r²SCAN predicts that FeIrPt₆(100) surface (No. 139) (5.8 Å thick layer) has a specific surface energy of 2.4 J/m2.

r²SCAN gives Mn₂Fe₅Co (No. 107) (remark: doubtful) a shear modulus (VRH average) of 47.80 GPa, a Young's modulus (Voigt–Reuss–Hill average) of 129.6 GPa, an elastic stiffness c11 of 208.0 GPa, an elastic stiffness c12 of 106.7 GPa, an elastic stiffness c13 of 137.6 GPa and an elastic stiffness c33 of 171.1 GPa.